First-principles data

Q: What does PET-MAD, harmonic (on a structure that the potential relaxed and DFT didn't) give for PH₂Cl (Pnma)?
A: The MLIP-predicted lowest ω_opt(Γ) (< 0 if imaginary) is -75 cm-1, the ML-potential frequency of the top Gamma-point phonon excluding the LO shift is 2395 cm-1 and the MLIP maximum phonon frequency is 2395 cm-1.

Task: estimate the a learned potential, harmonic, on a structure that the potential relaxed and DFT didn't result for Te4O11F2 (C2).
Answer: MLIP-predicted lowest ω_opt(Γ) (< 0 if imaginary) 99 cm-1, ML-potential frequency of the top Gamma-point phonon excluding the LO shift 898 cm-1, lowest phonon frequency at cell-doubling wavevectors from a machine-learning potential (negative if imaginary) 55 cm-1, MLIP minimum phonon frequency ω_min (negative if imaginary, otherwise 0) 0 cm-1, MLIP maximum phonon frequency 928 cm-1 and ⟨ωph⟩ (ML potential) 432 cm-1